Simulation summary

- monoclinic As1 Ga3 P1 Sb1 [Cm, no. 8], on the lattice of In3PAsSb: r2SCAN meta-GGA lowest optical phonon at the zone centre (negative if imaginary) 53.31 cm⁻¹
- rhombohedral Cu1 Ga2 La1 [R-3m, no. 166], on the lattice of LaAuGa2: r2SCAN meta-GGA (remark: without LO-TO splitting) highest zone-center phonon 162 cm⁻¹
- orthorhombic Cr1 Ta3 [Immm, no. 71]: r2SCAN meta-GGA density 15.03 g/cm³, mean distance to the nearest neighbour 2.673 Å, lattice constant a 3.170 Å, lattice constant b 4.590 Å, lattice constant c 9.032 Å, mean distance from the Ta site to its 14 nearest neighbours 2.964 Å
- monoclinic B3 Ga1 In1 Sb5 [Cm, no. 8]: MACE-MPA-0 (machine-learned potential) elastic Debye temperature 245.6 K
- tetragonal Ir1 O4 W1 [I41md, no. 109]: GGA-PBEsol (remark: without LO-TO splitting) highest zone-center phonon 737 cm⁻¹
- LaCd2SnGe [I4mm]: GGA-PBEsol phonon-limited resistivity at 300 K 27.3 μΩ cm
- triclinic Hf1 Pb2 Se6 Ti1 [P-1, no. 2]: GGA-PBEsol elastic Debye temperature 158.0 K
- monoclinic Be2 Mg1 S2 Se1 [Cc, no. 9]: r2SCAN+D4 (remark: doubtful: it includes the strain energy of another functional's geometry) energy of mixing from MgBe2Se3 and MgBe2S3 in the Cc structure 3.498 meV/atom
- monoclinic Mg1 Pb1 S1 Se1 [C2/m, no. 12]: SevenNet-0 (machine-learned potential) shear modulus (Hill average) 23.33 GPa, Young's modulus (Hill average) 61.51 GPa, Poisson's ratio (Hill average) 0.318, longitudinal speed of sound in a polycrystal 3.830 km/s, transverse speed of sound in a polycrystal 1.977 km/s, elastic Debye temperature 229.0 K
- tetragonal SrC2 [I4/mmm], -2.4% biaxial strain in the (110) plane: TASK computed smallest direct gap 3.273 eV
- GaAlB2AsP3 [Pm]: SCAN (remark: doubtful: it includes the strain energy of another functional's geometry) formation energy -0.23 eV per atom
- RbMgZnBO3Br2 [R3]: HSE06 hybrid DFT computed band gap 5.50 eV
- tetragonal Mg1 Pd2 Pt1 [P4/mmm, no. 123], +2% biaxial strain in the (001) plane: DFT-LDA density of states within about 0.2 eV of the Fermi level 0.957 states/eV per atom, mean Fermi velocity 3.747 10⁵ m/s, energy relative to the unstrained cell 4.458 meV/atom, mean in-plane stress, positive in tension 2.389 GPa
- B2Al4P5As [P3m1], +1.5% biaxial strain in the (0001) plane, other dimensions held: vdW-DF-cx computed smallest direct gap 0.680 eV
- orthorhombic Nb1 Pd2 [Immm, no. 71], -3% biaxial strain in the (100) plane: GGA-PBEsol lowest optical phonon at the zone centre (negative if imaginary) 148.6 cm⁻¹
- hexagonal In1 Pt5 [P-62m, no. 189], +1.6% biaxial strain in the (0001) plane, other dimensions held: r2SCAN meta-GGA density of states within about 0.2 eV of the Fermi level 1.063 states/eV per atom, energy relative to the unstrained cell 11.91 meV/atom, mean in-plane stress, positive in tension 6.989 GPa